First-principles data

[vdW-DF2] CaAl2O4 (P21/m), Zr substituting for Al (site 2 of 2), 1 in 8: net spin moment of the cell = 1.001 μB
[r2SCAN+rVV10] M-YTaO4 (C2/c), C substituting for O (3-fold site), 6.25% C: net spin moment of the cell = 2 μB, largest spin moment on one atom = 1.047 μB
[r2SCAN+rVV10] Sn₃Ca₉O₂ (P3̄m1), In_Sn center (site 2 of 2), 1 in 6: net spin moment of the cell = 1 μB, largest spin moment on one atom = 0.084 μB
[MGGAC] SiO2 (P6322), Mg substituting for Si, 25% Mg: net spin moment of the cell = 1.998 μB, largest spin moment on one atom = 0.480 μB
[r²SCAN] Rh₂MnS₄ (I4₁/amd), Ni_Mn center, 1 in 4: net spin moment of the cell = 3 μB, largest spin moment on one atom = 4.170 μB
[PBEsol] Cs₄Cu₂SbBi (Amm2), Zn_Cu center, 12.5% Zn (remark: doubtful: the moment doesn't fit the electron count, so bands are partly filled on this k-mesh): net spin moment of the cell = 0.750 μB, largest spin moment on one atom = 0.063 μB
[PBEsol] Ni₂LiIO₆ (R3), neutral I_Li center, 40-atom cell (remark: doubtful): net spin moment of the cell = 2 μB
[PBEsol] Al₃Ga₄P₃As₄ (R3m), neutral V_As center (site 3 of 4), 42-atom cell (remark: doubtful: it relaxed to a cell whose proportions differ from the given one's by over 8%): net spin moment of the cell = 0.778 μB, largest spin moment on one atom = 0.067 μB
[PBEsol] InNiNb₄C₂ (P6̄m2), Fe_Ni center, 1 in 4 (remark: doubtful): net spin moment of the cell = 0.593 μB
[rSCAN] ilmenite-type zinc metagermanate (R3̄), Cr_Ge center, 1 in 8: net spin moment of the cell = 2 μB, largest spin moment on one atom = 2.157 μB
[PBEsol] CrK₃O₈ (I4̄2m), neutral V_K center (8-fold site), 24-atom cell: net spin moment of the cell = 1 μB, largest spin moment on one atom = 0.820 μB
[r²SCAN] BiNa₂KBr₆ (R3), Zn_Na center (site 2 of 2), 1 in 6: net spin moment of the cell = 1 μB, largest spin moment on one atom = 0.379 μB